Calculated properties

an isolated pair of neutral Se and Zr atoms, lowest electronic state found, the interaction energy over the bare nuclei's repulsion; scalar-relativistic r2SCAN (remark: not checked against measurements; r2SCAN's free Zr atom has a configuration that isn't the lowest in CCSD(T)); screening function (1 Å apart) 0.00863; screening function (1.1 Å apart) 0.00625; screening function (1.2 Å apart) 0.00449; screening function (1.3 Å apart) 0.00316; screening function (1.4 Å apart) 0.00220; screening function (1.5 Å apart) 0.00145
pair of neutral Si and Nb atoms in vacuum, lowest electronic state found, the interaction energy over the bare nuclei's repulsion; scalar-relativistic r2SCAN (remark: not checked against measurements); screening function (0.2 Å apart) 0.255; screening function (0.25 Å apart) 0.196; screening function (0.3 Å apart) 0.153; screening function (0.35 Å apart) 0.123; screening function (0.4 Å apart) 0.102; screening function (0.45 Å apart) 0.0836
an isolated pair of neutral As and Rh atoms, lowest electronic state found, the interaction energy over the bare nuclei's repulsion; scalar-relativistic r2SCAN (remark: not checked against measurements); screening function (0.3 Å apart) 0.130; screening function (0.35 Å apart) 0.101; screening function (0.4 Å apart) 0.0805; screening function (0.45 Å apart) 0.0655; screening function (0.5 Å apart) 0.0519; screening function (0.6 Å apart) 0.0331
pair of neutral O and K atoms in vacuum, lowest electronic state found, the interaction energy over the bare nuclei's repulsion; scalar-relativistic r2SCAN (remark: not checked against measurements); screening function (0.1 Å apart) 0.512; screening function (0.125 Å apart) 0.449; screening function (0.15 Å apart) 0.398; screening function (0.2 Å apart) 0.313; screening function (0.25 Å apart) 0.247; screening function (0.3 Å apart) 0.196
pair of neutral W and Tl atoms in vacuum, lowest electronic state found, the interaction energy over the bare nuclei's repulsion; scalar-relativistic r2SCAN (remark: not checked against measurements; lacks spin-orbit coupling, which matters here); screening function (2 Å apart) 0.000103; screening function (2.2 Å apart) 2.67e-05; screening function (2.4 Å apart) -1.69e-05; screening function (2.6 Å apart) -4.03e-05
pair of neutral K and Sr atoms in vacuum, lowest electronic state found, the interaction energy over the bare nuclei's repulsion; scalar-relativistic r2SCAN (remark: not checked against measurements); screening function (2 Å apart) 0.00119; screening function (2.2 Å apart) 0.000789; screening function (2.4 Å apart) 0.000551; screening function (2.6 Å apart) 0.000401; screening function (2.8 Å apart) 0.000295; screening function (3 Å apart) 0.000219
pair of neutral Zr and Pd atoms in vacuum, lowest electronic state found, the interaction energy over the bare nuclei's repulsion; scalar-relativistic r2SCAN (remark: not checked against measurements); screening function (0.7 Å apart) 0.0239; screening function (0.8 Å apart) 0.0162; screening function (0.9 Å apart) 0.0107
pair of neutral P and Pt atoms in vacuum, lowest electronic state found, the interaction energy over the bare nuclei's repulsion; scalar-relativistic r2SCAN (remark: not checked against measurements); screening function (0.6 Å apart) 0.0326; screening function (0.7 Å apart) 0.0225; screening function (0.8 Å apart) 0.0157; screening function (0.9 Å apart) 0.0108
an isolated pair of neutral Be and Ge atoms, lowest electronic state found, the interaction energy over the bare nuclei's repulsion; scalar-relativistic r2SCAN (remark: not checked against measurements); screening function (0.1 Å apart) 0.488; screening function (0.125 Å apart) 0.424; screening function (0.15 Å apart) 0.369; screening function (0.2 Å apart) 0.279; screening function (0.25 Å apart) 0.215; screening function (0.3 Å apart) 0.171
an isolated pair of neutral Cl and Re atoms, lowest electronic state found, the interaction energy over the bare nuclei's repulsion; scalar-relativistic r2SCAN (remark: not checked against measurements); screening function (0.3 Å apart) 0.121; screening function (0.35 Å apart) 0.0947; screening function (0.4 Å apart) 0.0749; screening function (0.45 Å apart) 0.0593; screening function (0.5 Å apart) 0.0473; screening function (0.6 Å apart) 0.0313
pair of neutral Y and La atoms in vacuum, lowest electronic state found, the interaction energy over the bare nuclei's repulsion; scalar-relativistic r2SCAN (remark: not checked against measurements); screening function (0.8 Å apart) 0.0155; screening function (0.9 Å apart) 0.0112; screening function (1 Å apart) 0.00828
an isolated pair of neutral Sc and Cr atoms, lowest electronic state found, the interaction energy over the bare nuclei's repulsion; scalar-relativistic r2SCAN (remark: not checked against measurements); screening function (1.8 Å apart) -4.64e-05; screening function (2 Å apart) -0.000146
pair of neutral V and Zn atoms in vacuum, lowest electronic state found, the interaction energy over the bare nuclei's repulsion; scalar-relativistic r2SCAN (remark: not checked against measurements); screening function (0.25 Å apart) 0.189; screening function (0.3 Å apart) 0.147; screening function (0.35 Å apart) 0.117; screening function (0.4 Å apart) 0.0953; screening function (0.45 Å apart) 0.0752; screening function (0.5 Å apart) 0.0587
pair of neutral C and Nb atoms in vacuum, lowest electronic state found, the interaction energy over the bare nuclei's repulsion; scalar-relativistic r2SCAN (remark: not checked against measurements); screening function (0.4 Å apart) 0.112; screening function (0.45 Å apart) 0.0911; screening function (0.5 Å apart) 0.0751; screening function (0.6 Å apart) 0.0521; screening function (0.7 Å apart) 0.0357; screening function (0.8 Å apart) 0.0237
pair of neutral C and Mg atoms in vacuum, lowest electronic state found, the interaction energy over the bare nuclei's repulsion; scalar-relativistic r2SCAN (remark: not checked against measurements); screening function (1.3 Å apart) 0.00919; screening function (1.4 Å apart) 0.00558; screening function (1.5 Å apart) 0.00253; screening function (1.6 Å apart) 0.000253; screening function (1.8 Å apart) -0.00255; screening function (2 Å apart) -0.00378
pair of neutral Ne and Bi atoms in vacuum, lowest electronic state found, the interaction energy over the bare nuclei's repulsion; scalar-relativistic r2SCAN (remark: not checked against measurements); screening function (0.6 Å apart) 0.0363; screening function (0.7 Å apart) 0.0252; screening function (0.8 Å apart) 0.0180